Calculated properties

## TiVMo$_2$O$_6$ (#146)
r²SCAN+U shifted to the HSE06 gap results
refractive index for 589 nm light polarised normal to the c axis: 3.41
index of refraction for c-polarized light (589 nm): 3.36

## PbEu$_3$I$_8$ (#156)
r²SCAN+rVV10 shifted to the HSE06 gap results
refractive index for 589 nm light polarised normal to the c axis: 2.13
index of refraction for c-polarized light (589 nm): 2.03

## Ca$_2$NbN$_3$ (#36)
r²SCAN shifted to the HSE06 gap results
refractive index n$_a$ at 589 nm: 2.47
refractive index n along [010] at λ = 589 nm: 2.39
index of refraction for c-polarized light (589 nm): 2.39

## Na$_3$WF$_7$ (#8)
r²SCAN+U shifted to the HSE06 gap results
RI at 589 nm (vibration direction 13° from a): 1.48
refractive index n along [010] at λ = 589 nm: 1.49
principal refractive index at 589 nm (axis inclined 47° to c): 1.49

## C$_{16}$H$_{16}$CoN$_2$O$_4$ (#2)
r²SCAN+rVV10 shifted to the HSE06 gap results
RI at 589 nm (vibration direction 39° from a): 1.60
n (λ = 589 nm, E at 52° to b): 1.82
principal refractive index at 589 nm (axis inclined 49° to c): 2.06

## NaAgRuF$_6$ (#163)
r²SCAN shifted to the HSE06 gap results
refractive index for 589 nm light polarised normal to the c axis: 1.90
index of refraction for c-polarized light (589 nm): 1.85

## HgOsCl$_6$ (#15)
r²SCAN+rVV10 shifted to the HSE06 gap results
refractive index n along [010] at λ = 589 nm: 2.14
RI at 589 nm (vibration direction 18° from a): 2.37
principal refractive index at 589 nm (axis inclined 38° to c): 2.57

## SrCd(SO$_4$)$_2$ (#147)
r²SCAN shifted to the HSE06 gap results
refractive index for 589 nm light polarised normal to the c axis: 1.64
index of refraction for c-polarized light (589 nm): 1.66

## YBiWO6 (P-31c)
r²SCAN shifted to the HSE06 gap+SOC results
refractive index for 589 nm light polarised normal to the c axis: 2.54
index of refraction for c-polarized light (589 nm): 2.49

## C$_{12}$H$_{13}$NO$_3$ (#4)
r²SCAN+rVV10 shifted to the HSE06 gap results
refractive index n along [010] at λ = 589 nm: 1.63
RI at 589 nm (vibration direction 36° from a): 1.71
principal refractive index at 589 nm (axis inclined 32° to c): 1.85

## Cs$_4$OsO$_4$ (#87)
r²SCAN shifted to the HSE06 gap results
refractive index for 589 nm light polarised normal to the c axis: 2.06
index of refraction for c-polarized light (589 nm): 1.93

## C$_8$H$_{14}$N$_4$O$_4$S$_2$Zn (#15)
r²SCAN+rVV10 shifted to the HSE06 gap results
RI at 589 nm (vibration direction 20° from a): 1.70
principal refractive index at 589 nm (axis inclined 44° to c): 1.74
refractive index n along [010] at λ = 589 nm: 1.77